Relaxed structures from a DFT study of these cases:
- an O vacancy with added F near the interface of amorphous Al2O3 on SnO(001)
- an O vacancy near the interface of amorphous Al2O3 on SnO(001)

They can include metastable forms and reference structures, such as a clean host or a free molecule. Learned potentials proposed many of the starting structures, and made any amorphous part.

A periodic cell (Al50FO123Sn48, charge -1), relaxed in r2SCAN+rVV10:
222
Lattice="10.7281 0 0 0 10.7281 0 0 0 28.4067" pbc="T T T"
Sn 9.913 4.695 1.634
Sn 7.074 7.313 1.63
Sn 9.686 10.058 1.567
Sn 1.768 1.947 1.682
Sn 7.089 1.899 1.672
Sn 4.511 4.523 1.662
Sn 1.771 7.345 1.798
Sn 4.292 9.898 1.852
O 8.55 3.341 2.712
O 0.297 8.751 2.742
O 5.665 0.503 2.834
O 0.313 0.69 2.795
O 3.169 5.919 2.772
O 5.85 5.862 2.824
O 8.535 6.025 2.779
O 8.356 8.711 2.806
O 3.187 3.241 2.918
O 5.864 3.181 2.942
O 0.494 3.375 2.874
O 0.501 6.064 2.923
O 5.672 8.54 2.892
O 2.972 0.57 2.973
O 8.322 0.687 2.976
O 2.962 8.567 3.125
Sn 7.223 4.604 3.94
Sn 9.756 7.39 3.94
Sn 4.44 1.892 4.049
Sn 9.778 2.011 3.958
Sn 1.835 4.621 4.006
Sn 4.453 7.177 4.039
Sn 1.569 10.029 4.035
Sn 7.056 9.978 4.006
Sn 1.77 1.882 6.515
Sn 7.128 1.869 6.514
Sn 4.544 4.513 6.517
Sn 9.907 4.597 6.499
Sn 1.788 7.248 6.513
Sn 7.151 7.24 6.508
Sn 4.368 9.879 6.519
Sn 9.727 9.959 6.511
O 5.711 0.489 7.618
O 0.352 0.572 7.641
O 8.556 3.245 7.604
O 3.204 5.866 7.621
O 8.567 5.93 7.647
O 5.73 8.54 7.648
O 0.36 8.617 7.612
O 3.029 0.499 7.695
O 8.389 0.567 7.743
O 3.187 3.181 7.664
O 5.872 3.172 7.75
O 0.501 3.253 7.7
O 0.527 5.934 7.719
O 5.89 5.855 7.685
O 8.414 8.604 7.713
O 3.052 8.543 7.761
Sn 4.453 1.827 8.819
Sn 9.814 1.907 8.801
Sn 7.236 4.549 8.806
Sn 1.864 4.558 8.808
Sn 4.475 7.191 8.813
Sn 9.837 7.267 8.808
Sn 1.685 9.918 8.812
Sn 7.05 9.913 8.818
Sn 1.798 1.774 11.291
Sn 4.644 4.462 11.318
Sn 9.956 4.458 11.272
Sn 1.909 7.188 11.31
Sn 7.135 7.196 11.333
Sn 9.726 9.927 11.305
Sn 7.13 1.807 11.367
Sn 4.373 9.828 11.403
O 0.324 0.508 12.391
O 3.264 3.093 12.362
O 8.601 3.165 12.411
O 3.295 5.805 12.394
O 8.65 5.854 12.386
O 0.372 8.533 12.357
O 5.697 0.454 12.493
O 0.562 3.162 12.481
O 5.979 5.806 12.515
O 0.613 5.856 12.462
O 5.759 8.506 12.508
O 3.006 0.44 12.551
O 8.368 0.466 12.553
O 5.918 3.135 12.62
O 8.445 8.507 12.586
O 3.062 8.477 12.658
Sn 9.898 7.176 13.391
Sn 1.969 4.439 13.551
Sn 4.446 1.806 13.692
Sn 9.861 1.85 13.655
Sn 7.299 4.488 13.669
Sn 4.504 7.12 13.726
Sn 1.668 9.876 13.688
Sn 7.058 9.869 13.691
O 10.527 4.621 15.627
Al 10.448 6.587 15.923
O 1.562 6.327 16.046
O 3.127 8.896 16.404
Al 1.416 4.602 16.556
O 0.148 8.259 16.685
O 8.975 6.11 16.924
Al 1.947 7.785 16.958
O 2.653 3.574 17.06
Al 9.572 4.432 17.112
O 8.966 0.124 17.391
O 0.619 1.714 17.355
O 8.712 3.014 17.635
Al 3.907 9.879 17.591
O 5.92 4.077 17.668
Al 9.919 9.349 17.685
O 3.451 0.802 17.896
Al 2.248 2.096 17.858
Al 9.785 1.586 18.008
O 0.322 4.789 18.046
O 8.348 8.594 17.965
O 5.695 9.478 17.982
Al 7.39 10.272 18.217
Al 7.045 3.012 18.418
O 4.363 6.805 18.434
Al 8.395 6.902 18.396
O 1.754 7.155 18.638
O 6.763 1.277 18.718
O 6.782 6.684 18.894
Al 5.827 5.164 19.026
Al 5.562 7.96 18.959
O 3.051 9.41 19.083
O 0.011 9.489 19.252
Al 0.524 5.976 19.379
Al 3.261 6.21 19.642
O 9.482 6.238 19.602
O 9.696 1.325 19.737
O 2.227 2.012 19.716
O 7.15 4.122 19.842
Al 3.031 0.342 19.861
Al 1.624 8.63 19.943
O 7.743 10.177 19.999
O 1.912 5.045 20.169
O 4.606 5.201 20.354
Al 6.47 0.812 20.487
Al 9.585 10.137 20.531
O 4.6 0.639 20.65
O 5.716 8.449 20.685
O 0.576 7.33 20.763
Al 2.14 3.365 20.882
O 3.023 7.428 20.975
O 1.909 10.041 21.11
Al 10.057 2.059 21.276
O 8.964 8.51 21.338
O 6.327 2.328 21.44
Al 9.453 6.732 21.399
Al 7.355 3.93 21.626
Al 7.247 9.03 21.568
O 0.707 3.03 21.818
O 3.67 3.214 21.762
O 8.978 3.284 21.922
O 7.903 5.872 21.911
Al 4.476 7.979 21.885
O 10.045 0.404 21.973
Al 4.69 1.826 21.988
Al 1.539 6.49 22.049
Al 4.431 4.885 22.145
O 6.805 10.688 22.114
O 10.639 5.668 22.369
O 2.728 5.33 22.738
O 5.028 6.534 22.653
Al 2.078 9.494 22.774
O 3.851 9.246 22.945
O 6.065 4.373 23.008
Al 10.319 4.019 23.113
Al 6.741 6.386 23.141
O 6.886 8.278 23.13
O 1.515 7.842 23.233
Al 7.314 0.578 23.645
O 4.366 1.102 23.559
Al 10.394 0.44 23.756
O 1.359 10.639 23.862
O 10.146 2.184 24.115
O 7.255 2.254 24.098
O 8.796 10.534 24.167
O 9.142 4.485 24.421
Al 2.673 4.827 24.441
Al 4.614 9.984 24.364
O 1.067 4.107 24.544
O 4.005 3.67 24.612
Al 5.88 3.359 24.697
F 10.093 8.104 24.8
O 7.062 6.632 24.856
Al 1.223 7.399 24.948
O 6.318 10.421 24.861
Al 6.854 8.447 24.961
Al 3.706 1.85 25.103
Al 8.492 2.904 25.301
O 2.835 6.377 25.305
O 5.048 8.406 25.279
Al 0.525 2.639 25.457
O 3.577 10.649 25.641
O 2.04 1.827 25.728
O 1.604 8.844 25.797
Al 1.656 10.677 25.805
O 10.62 0.339 25.886
O 5.264 2.07 25.918
O 7.062 3.991 25.893
Al 9.865 5.048 25.938
O 0.27 6.352 26.04
Al 8.973 10.489 25.962
Al 4.201 7.146 26.243
O 8.194 8.87 26.22
Al 6.97 5.689 26.33
O 8.005 1.184 26.418
Al 6.283 0.766 26.45
O 9.97 3.34 26.491
Al 9.595 7.626 26.536
O 5.413 6.119 26.934
O 8.65 6.077 26.859
Al 3.865 9.941 27.351
O 3.418 8.18 27.485
Al 1.575 8.654 27.568
O 5.469 10.543 27.629
O 2.123 10.371 27.705
O 10.576 8.365 27.814

A periodic cell (Al50FO123Sn48, charge -1), relaxed in r2SCAN+rVV10:
222
Lattice="10.7281 0 0 0 10.7281 0 0 0 28.4067" pbc="T T T"
Sn 7.161 1.989 1.703
Sn 4.593 4.67 1.733
Sn 10.021 4.771 1.692
Sn 7.202 7.407 1.703
Sn 9.788 10.137 1.706
Sn 1.836 2.06 1.778
Sn 1.887 7.498 1.936
Sn 4.366 10.02 1.904
O 8.624 3.398 2.744
O 8.657 6.081 2.833
O 5.737 0.621 2.901
O 0.389 0.783 2.887
O 5.97 5.984 2.889
O 3.287 6.076 2.877
O 5.785 8.657 2.924
O 0.414 8.842 2.915
O 8.467 8.765 2.924
O 3.045 0.715 3.046
O 8.41 0.734 2.985
O 5.937 3.303 2.967
O 3.259 3.387 2.968
O 0.569 3.463 2.986
O 0.619 6.155 2.972
O 3.082 8.721 3.251
Sn 9.84 2.099 4.028
Sn 7.32 4.686 3.988
Sn 9.858 7.444 4.044
Sn 4.525 2.026 4.106
Sn 1.926 4.74 4.092
Sn 4.585 7.316 4.127
Sn 7.13 10.068 4.069
Sn 1.681 10.164 4.162
Sn 1.853 2.025 6.599
Sn 7.209 1.97 6.587
Sn 4.626 4.661 6.595
Sn 9.993 4.685 6.58
Sn 7.237 7.342 6.585
Sn 1.874 7.391 6.597
Sn 4.448 10.03 6.601
Sn 9.81 10.046 6.59
O 5.792 0.62 7.713
O 0.431 0.684 7.683
O 3.27 3.349 7.74
O 8.639 3.318 7.681
O 3.289 6.032 7.699
O 8.652 6.004 7.715
O 0.443 8.726 7.712
O 5.815 8.669 7.692
O 8.471 0.638 7.803
O 3.111 0.669 7.781
O 5.955 3.303 7.794
O 0.586 3.365 7.803
O 0.611 6.047 7.765
O 5.974 5.986 7.775
O 3.135 8.713 7.835
O 8.498 8.68 7.796
Sn 4.538 1.981 8.903
Sn 9.896 1.993 8.877
Sn 1.946 4.702 8.89
Sn 7.316 4.65 8.88
Sn 4.561 7.345 8.89
Sn 9.919 7.357 8.887
Sn 7.131 10.014 8.896
Sn 1.764 10.065 8.897
Sn 10.032 4.531 11.313
Sn 1.9 1.928 11.417
Sn 7.208 1.89 11.432
Sn 4.703 4.634 11.372
Sn 7.184 7.317 11.382
Sn 1.979 7.399 11.391
Sn 9.823 10.029 11.395
Sn 4.42 10.029 11.534
O 0.414 0.636 12.444
O 8.708 5.9 12.409
O 0.66 5.995 12.433
O 3.363 6.034 12.443
O 8.685 3.218 12.465
O 3.345 3.317 12.469
O 0.426 8.659 12.502
O 5.816 8.656 12.54
O 8.451 0.516 12.627
O 5.784 0.602 12.622
O 0.639 3.293 12.574
O 6.013 3.292 12.589
O 6.04 5.951 12.582
O 3.093 0.662 12.746
O 8.49 8.553 12.658
O 3.121 8.692 12.783
Sn 9.948 7.235 13.427
Sn 2.035 4.646 13.615
Sn 9.943 1.952 13.726
Sn 7.366 4.592 13.684
Sn 4.549 2.021 13.833
Sn 4.575 7.282 13.804
Sn 7.127 9.963 13.761
Sn 1.74 10.045 13.857
O 10.352 4.582 15.641
Al 10.338 6.563 15.966
O 1.357 6.175 16.36
O 3.007 8.546 16.352
Al 1.15 4.446 16.654
O 0.053 8.24 16.707
O 3.38 0.651 16.805
O 2.417 3.372 16.761
Al 9.309 4.401 17.048
O 8.861 6.108 16.968
Al 1.79 7.662 17.149
O 8.772 0.125 17.211
O 0.479 1.471 17.292
Al 3.748 9.792 17.284
Al 2.212 1.787 17.411
O 8.482 2.93 17.4
Al 9.774 9.4 17.549
O 5.727 4.102 17.562
Al 9.604 1.564 17.845
O 8.202 8.618 17.803
O 5.513 9.405 17.84
Al 7.18 10.252 17.973
Al 6.839 2.955 18.208
O 10.725 4.528 18.152
O 4.229 6.805 18.419
Al 8.343 6.993 18.398
O 6.517 1.235 18.476
O 2.808 9.598 18.836
O 6.718 6.68 18.862
O 1.513 7.203 18.911
Al 5.46 7.936 18.875
Al 5.772 5.14 18.959
O 2.548 1.811 19.229
O 10.533 9.62 19.156
Al 0.403 5.622 19.503
O 9.342 1.368 19.584
O 7.104 4.062 19.639
Al 3.229 6.13 19.641
O 9.601 6.665 19.594
O 2.041 4.832 19.77
Al 1.375 8.896 19.823
O 7.475 10.141 19.766
Al 3.032 0.265 19.936
Al 6.36 0.748 20.263
O 4.621 5.139 20.345
Al 9.306 10.339 20.33
Al 2.241 3.14 20.394
O 4.604 0.499 20.616
O 5.564 8.352 20.635
Al 9.961 2.15 21.072
O 0.757 2.829 21.115
O 3.01 7.139 21.1
O 1.975 10.171 21.063
O 6.286 2.219 21.184
O 8.795 8.767 21.17
Al 9.841 7.393 21.267
O 0.703 8.138 21.319
Al 7.134 3.771 21.425
O 0.122 5.645 21.442
Al 7.07 9.03 21.437
O 3.586 3.039 21.554
O 8.883 3.376 21.701
O 9.893 0.499 21.782
Al 4.713 1.756 21.939
Al 4.457 7.785 21.934
O 7.702 5.497 21.951
O 6.815 10.666 22.022
Al 4.303 4.68 22.125
Al 1.677 6.421 22.133
Al 9.374 4.953 22.471
Al 1.884 9.236 22.604
O 5 6.314 22.702
O 5.802 3.92 22.869
O 2.632 5.099 22.886
F 9.477 6.899 22.921
O 3.751 9.082 22.895
O 6.794 8.192 22.994
Al 6.712 6.374 23.101
O 1.649 7.591 23.433
Al 10.37 0.426 23.479
O 4.414 0.976 23.494
Al 7.396 0.392 23.588
O 1.182 10.359 23.771
O 7.348 2.076 23.97
O 10.167 2.053 24.08
O 8.911 10.381 24.117
O 9.331 4.559 24.156
Al 4.611 9.816 24.271
Al 5.875 3.125 24.582
Al 2.67 4.62 24.637
O 3.983 3.469 24.671
O 7.17 6.56 24.773
O 6.367 10.221 24.768
Al 8.639 2.986 24.859
Al 6.928 8.35 24.894
Al 3.73 1.667 25.059
Al 1.568 7.255 25.11
O 5.108 8.239 25.221
O 1.126 4.105 25.292
O 7.121 3.926 25.545
O 2.973 6.197 25.482
O 2.044 1.627 25.557
Al 0.428 2.356 25.556
O 0.065 6.559 25.626
O 3.565 10.45 25.559
Al 10.19 4.892 25.709
Al 1.628 10.553 25.746
O 5.335 1.849 25.835
O 1.44 8.759 25.892
Al 9.099 10.376 25.938
O 8.468 8.64 26.029
O 10.682 0.383 26.075
Al 7.128 5.533 26.221
O 9.758 3.225 26.298
Al 4.376 7.021 26.32
Al 6.314 0.538 26.436
O 7.987 0.771 26.582
Al 9.606 7.39 26.72
O 8.785 5.814 26.827
O 5.638 6.034 26.948
Al 3.85 9.816 27.295
O 3.438 8.063 27.443
O 5.454 10.335 27.585
Al 1.58 8.584 27.686
O 2.168 10.281 27.716
O 10.648 8.042 27.965

A periodic cell (Al50FO123Sn48, charge -1), relaxed in r2SCAN+rVV10:
222
Lattice="10.7281 0 0 0 10.7281 0 0 0 28.4067" pbc="T T T"
Sn 7.19 1.868 1.72
Sn 10.051 4.633 1.706
Sn 7.298 7.261 1.692
Sn 9.896 9.997 1.685
Sn 1.854 1.903 1.78
Sn 4.621 4.504 1.769
Sn 2.006 7.27 1.873
Sn 4.446 9.845 1.9
O 8.627 3.28 2.772
O 5.79 0.469 2.903
O 0.447 0.626 2.947
O 6.044 5.842 2.859
O 8.724 5.96 2.88
O 5.901 8.512 2.906
O 8.592 8.65 2.901
O 0.553 8.673 2.851
O 3.102 0.516 3.005
O 8.46 0.617 2.969
O 3.255 3.185 2.985
O 5.939 3.157 3.004
O 0.564 3.309 2.988
O 3.377 5.847 2.997
O 0.689 5.982 2.968
O 3.226 8.546 3.235
Sn 9.87 1.954 4.037
Sn 7.355 4.559 4.003
Sn 9.973 7.316 4.021
Sn 7.219 9.927 4.045
Sn 4.546 1.842 4.103
Sn 1.951 4.561 4.114
Sn 4.681 7.163 4.13
Sn 1.771 9.965 4.133
Sn 7.224 1.831 6.543
Sn 10.006 4.551 6.536
Sn 7.292 7.199 6.542
Sn 9.864 9.909 6.541
Sn 1.87 1.846 6.551
Sn 4.642 4.481 6.554
Sn 1.925 7.21 6.55
Sn 4.503 9.85 6.554
O 8.636 3.196 7.642
O 0.465 0.526 7.685
O 3.145 0.471 7.723
O 5.827 0.458 7.675
O 8.503 0.517 7.748
O 0.584 3.21 7.742
O 3.271 3.152 7.701
O 3.321 5.833 7.68
O 6.006 5.824 7.706
O 0.643 5.893 7.733
O 8.685 5.879 7.706
O 5.881 8.505 7.678
O 0.51 8.568 7.65
O 5.954 3.141 7.778
O 3.198 8.518 7.794
O 8.564 8.562 7.754
Sn 9.909 1.859 8.827
Sn 1.959 4.522 8.842
Sn 7.33 4.508 8.837
Sn 4.607 7.163 8.843
Sn 9.969 7.223 8.84
Sn 1.815 9.884 8.843
Sn 7.182 9.874 8.845
Sn 4.55 1.797 8.854
Sn 1.883 1.763 11.292
Sn 4.699 4.438 11.326
Sn 10.02 4.42 11.254
Sn 1.99 7.173 11.306
Sn 7.191 7.155 11.303
Sn 9.821 9.909 11.274
Sn 7.206 1.773 11.355
Sn 4.455 9.807 11.4
O 0.414 0.492 12.371
O 3.327 3.086 12.402
O 8.666 3.128 12.404
O 0.666 5.84 12.433
O 3.352 5.792 12.412
O 8.7 5.81 12.36
O 0.453 8.516 12.355
O 3.099 0.43 12.549
O 5.789 0.42 12.498
O 8.46 0.428 12.53
O 0.626 3.144 12.475
O 6.034 5.777 12.512
O 5.838 8.47 12.495
O 8.518 8.476 12.524
O 5.985 3.1 12.603
O 3.141 8.468 12.659
Sn 9.95 7.151 13.341
Sn 9.933 1.818 13.638
Sn 2.015 4.432 13.556
Sn 4.53 1.778 13.694
Sn 7.364 4.456 13.65
Sn 4.578 7.103 13.724
Sn 7.153 9.827 13.665
Sn 1.741 9.864 13.68
O 10.435 4.599 15.587
Al 10.349 6.571 15.877
O 1.453 6.304 16.049
O 3.013 8.839 16.345
Al 1.299 4.586 16.534
O 0.032 8.245 16.644
O 8.864 6.092 16.864
Al 1.82 7.769 16.943
O 2.518 3.529 17.007
Al 9.454 4.416 17.049
O 8.805 0.078 17.262
O 0.474 1.659 17.277
O 8.549 2.998 17.504
Al 3.777 9.855 17.504
O 5.707 4.048 17.572
Al 9.782 9.325 17.627
O 3.336 0.773 17.802
Al 9.606 1.552 17.848
Al 2.108 2.04 17.762
O 5.557 9.439 17.849
O 8.213 8.567 17.911
O 0.185 4.763 18.027
Al 7.233 10.244 18.105
Al 6.868 2.999 18.286
Al 8.254 6.874 18.328
O 4.223 6.713 18.392
O 6.612 1.262 18.621
O 1.615 7.168 18.629
O 6.63 6.646 18.784
Al 5.411 7.924 18.834
Al 5.613 5.151 18.924
O 2.921 9.391 19.008
O 10.591 9.481 19.205
Al 0.395 5.975 19.353
O 9.456 1.288 19.571
O 2.119 1.972 19.614
O 9.351 6.257 19.554
O 6.992 4.107 19.704
Al 3.138 6.228 19.668
Al 2.926 0.316 19.781
Al 1.51 8.622 19.922
O 7.567 10.151 19.893
O 1.8 5.062 20.122
O 4.454 5.149 20.34
Al 6.357 0.821 20.407
Al 9.421 10.125 20.45
O 5.529 8.471 20.517
O 4.489 0.609 20.597
Al 1.977 3.353 20.722
O 0.439 7.349 20.761
Al 9.863 2.086 21.037
O 2.911 7.452 20.988
O 1.806 10.074 21.047
O 6.15 2.337 21.336
Al 9.276 6.741 21.342
O 8.78 8.516 21.293
Al 7.061 9.049 21.405
O 0.449 3.131 21.488
Al 7.146 3.919 21.477
O 3.434 3.178 21.729
O 9.951 0.47 21.824
O 8.74 3.21 21.8
O 7.714 5.845 21.794
Al 4.537 1.835 21.899
Al 4.464 8.002 21.91
O 6.862 0.008 22.071
Al 4.152 4.829 22.144
Al 1.361 6.524 22.08
O 10.449 5.665 22.308
O 4.732 6.44 22.635
Al 2.012 9.577 22.718
O 2.443 5.298 22.84
O 6.359 8.213 22.806
Al 10.007 3.985 22.9
O 5.912 4.349 22.89
O 3.764 9.315 22.911
Al 6.469 6.23 22.991
O 1.401 7.947 23.218
Al 10.454 0.716 23.528
O 4.301 1.161 23.499
Al 7.384 0.677 23.612
O 1.301 -0.001 23.827
O 10.515 2.445 23.875
O 7.228 2.359 24.082
O 8.952 0.187 24.249
O 9.031 4.505 24.314
Al 4.577 10.103 24.294
F 8.387 8.466 24.443
Al 5.817 3.444 24.622
O 3.947 3.796 24.559
Al 2.574 4.934 24.594
Al 6.704 8.375 24.566
O 6.765 6.561 24.679
O 6.344 10.467 24.755
Al 1.378 7.582 24.941
Al 3.684 1.956 25.032
O 1.01 4.434 25.21
O 5.008 8.507 25.175
Al 8.305 3.083 25.441
O 2.838 6.554 25.354
O 10.646 6.849 25.51
Al 0.444 2.69 25.573
O 3.536 10.721 25.599
O 2.082 1.993 25.675
Al 9.995 5.183 25.668
Al 1.641 0.16 25.821
O 5.241 2.125 25.814
O 1.34 9.061 25.825
O 6.897 4.128 25.876
O 10.715 0.864 26.045
Al 9.14 0.085 26.065
Al 6.974 5.834 26.274
Al 4.273 7.291 26.251
Al 6.282 0.83 26.356
O 7.953 1.385 26.42
O 9.78 3.48 26.43
O 8.664 6.185 26.766
Al 9.67 7.721 26.818
O 8.91 9.287 26.804
O 5.499 6.361 27.013
Al 3.869 10.097 27.329
O 3.41 8.344 27.392
Al 1.638 8.767 27.574
O 5.475 10.655 27.565
O 2.138 10.497 27.716
O 0.227 7.888 28.057

A periodic cell (Al50FO123Sn48, charge -1), relaxed in HSE06+D3(BJ):
222
Lattice="10.7281 0 0 0 10.7281 0 0 0 28.4067" pbc="T T T"
Sn 7.106 1.912 1.731
Sn 4.554 4.579 1.723
Sn 9.956 4.692 1.701
Sn 7.171 7.324 1.705
Sn 9.724 10.066 1.708
Sn 1.765 1.988 1.759
Sn 1.846 7.412 1.867
Sn 4.326 9.945 1.886
O 8.562 3.324 2.763
O 3.253 5.988 2.844
O 5.673 0.534 2.904
O 0.32 0.712 2.878
O 3.2 3.3 2.947
O 5.937 5.898 2.87
O 8.622 6.007 2.859
O 0.589 6.09 2.941
O 5.736 8.576 2.89
O 8.426 8.693 2.932
O 0.373 8.769 2.859
O 2.983 0.625 3.001
O 8.343 0.661 3.009
O 5.878 3.215 2.982
O 0.506 3.396 2.982
O 3.046 8.643 3.189
Sn 9.787 2.023 4.03
Sn 7.263 4.611 3.993
Sn 9.838 7.373 4.024
Sn 4.451 1.939 4.087
Sn 1.88 4.67 4.059
Sn 4.53 7.236 4.082
Sn 7.073 9.983 4.064
Sn 1.635 10.07 4.111
Sn 7.136 1.887 6.549
Sn 9.93 4.604 6.54
Sn 7.192 7.255 6.547
Sn 1.776 1.924 6.554
Sn 4.567 4.56 6.551
Sn 1.827 7.29 6.551
Sn 4.391 9.924 6.557
Sn 9.752 9.964 6.551
O 8.564 3.242 7.628
O 0.396 8.637 7.65
O 5.717 0.523 7.664
O 0.357 0.593 7.657
O 3.034 0.556 7.715
O 8.397 0.563 7.748
O 3.197 3.238 7.678
O 3.243 5.921 7.653
O 5.928 5.889 7.713
O 8.606 5.927 7.679
O 0.566 5.957 7.719
O 5.766 8.571 7.652
O 5.881 3.205 7.762
O 0.51 3.274 7.751
O 3.087 8.6 7.79
O 8.45 8.604 7.752
Sn 4.46 1.874 8.838
Sn 9.82 1.912 8.821
Sn 1.886 4.598 8.829
Sn 7.254 4.563 8.826
Sn 4.511 7.238 8.832
Sn 9.874 7.274 8.832
Sn 7.072 9.928 8.838
Sn 1.709 9.958 8.835
Sn 1.792 1.819 11.291
Sn 4.636 4.517 11.313
Sn 9.957 4.465 11.269
Sn 1.913 7.235 11.325
Sn 7.154 7.217 11.333
Sn 9.739 9.923 11.324
Sn 7.131 1.821 11.351
Sn 4.376 9.879 11.388
O 3.255 3.16 12.35
O 0.323 0.528 12.375
O 8.596 3.159 12.392
O 8.666 5.845 12.378
O 0.615 5.88 12.435
O 3.302 5.869 12.398
O 0.377 8.545 12.409
O 3.006 0.503 12.528
O 5.693 0.493 12.481
O 8.361 0.454 12.523
O 0.552 3.183 12.487
O 5.991 5.844 12.505
O 5.772 8.547 12.463
O 5.915 3.172 12.574
O 3.075 8.544 12.645
O 8.455 8.488 12.606
Sn 9.903 7.161 13.4
Sn 9.858 1.863 13.637
Sn 1.96 4.484 13.552
Sn 7.294 4.501 13.644
Sn 4.445 1.859 13.663
Sn 4.517 7.177 13.708
Sn 1.688 9.925 13.689
Sn 7.054 9.886 13.669
O 10.454 4.602 15.711
Al 10.391 6.548 15.954
O 1.495 6.266 16.116
O 3.062 8.795 16.384
Al 1.323 4.563 16.643
O 0.104 8.239 16.642
O 2.555 3.482 16.997
O 8.962 6.127 17.026
Al 1.869 7.735 16.996
O 8.866 0.066 17.236
Al 9.511 4.448 17.206
O 0.543 1.616 17.265
O 8.625 2.995 17.549
Al 3.844 9.793 17.544
O 5.813 4.082 17.619
Al 9.858 9.324 17.617
O 3.381 0.71 17.811
Al 9.675 1.537 17.827
Al 2.17 1.993 17.771
O 5.628 9.415 17.909
O 8.305 8.585 17.979
Al 7.3 10.252 18.124
O 0.267 4.717 18.155
Al 6.945 3.004 18.326
O 4.335 6.725 18.45
Al 8.39 6.92 18.527
O 6.655 1.272 18.598
O 1.684 7.123 18.683
O 6.742 6.665 18.883
Al 5.518 7.924 18.927
Al 5.754 5.163 18.986
O 3.012 9.343 19.053
O 10.71 9.469 19.171
O 9.555 1.241 19.538
Al 0.461 5.942 19.496
O 2.213 1.945 19.619
O 7.095 4.098 19.747
Al 3.239 6.18 19.681
O 9.458 6.233 19.712
Al 3.007 0.285 19.8
Al 1.556 8.605 19.929
O 7.599 10.213 19.896
O 1.916 5.028 20.196
Al 6.405 0.821 20.392
O 4.577 5.149 20.376
Al 9.471 10.084 20.37
O 4.558 0.613 20.605
O 5.651 8.432 20.641
Al 2.101 3.301 20.765
O 0.57 7.349 20.85
Al 9.968 2.003 21.014
O 3.029 7.36 21.02
O 8.818 8.512 21.058
O 1.917 10.013 21.074
O 6.253 2.322 21.342
O 0.591 2.968 21.532
Al 7.269 3.92 21.529
Al 7.178 9.052 21.459
Al 9.439 6.797 21.619
O 10.031 0.378 21.759
O 8.856 3.131 21.776
O 3.564 3.161 21.75
Al 4.651 1.814 21.929
O 7.844 5.74 21.885
Al 4.493 7.917 21.89
Al 1.534 6.409 22.072
O 6.837 10.716 22.061
Al 4.366 4.83 22.172
O 10.707 5.455 22.227
O 5.027 6.47 22.669
Al 2.123 9.448 22.717
Al 10.149 3.868 22.849
O 2.692 5.274 22.889
O 3.888 9.22 22.926
O 5.97 4.247 22.969
O 6.822 8.276 23.024
Al 6.761 6.394 23.091
F 9.462 7.463 23.229
O 1.608 7.808 23.238
Al 10.504 0.544 23.456
O 4.425 1.086 23.517
Al 7.401 0.607 23.568
O 1.353 10.579 23.797
O 10.512 2.26 23.869
O 7.319 2.255 24.094
O 8.959 10.683 24.079
O 9.175 4.388 24.281
Al 4.706 9.97 24.303
Al 5.873 3.328 24.623
Al 2.693 4.801 24.605
O 4.008 3.637 24.655
O 7.118 6.639 24.8
Al 6.973 8.442 24.837
O 6.443 10.388 24.785
Al 1.506 7.416 24.927
Al 3.756 1.815 25.056
O 1.113 4.253 25.157
Al 8.416 3.011 25.342
O 5.167 8.416 25.252
O 2.948 6.404 25.402
Al 0.502 2.508 25.507
O 2.11 1.798 25.644
Al 10.143 5.002 25.643
O 0.073 6.659 25.56
O 3.615 10.592 25.566
Al 1.688 10.711 25.741
O 7.001 4.028 25.83
O 1.453 8.897 25.783
O 5.32 2.009 25.853
Al 9.108 10.584 25.857
O 10.707 0.566 25.95
O 8.506 8.846 25.988
Al 7.086 5.711 26.287
Al 4.364 7.191 26.274
Al 6.338 0.714 26.39
O 8.035 1.136 26.418
O 9.873 3.301 26.391
Al 9.64 7.538 26.627
O 8.786 5.976 26.799
O 5.59 6.221 26.991
Al 3.898 9.966 27.293
O 3.438 8.217 27.41
Al 1.614 8.69 27.559
O 5.51 10.511 27.568
O 2.171 10.394 27.655
O 10.695 8.169 27.877
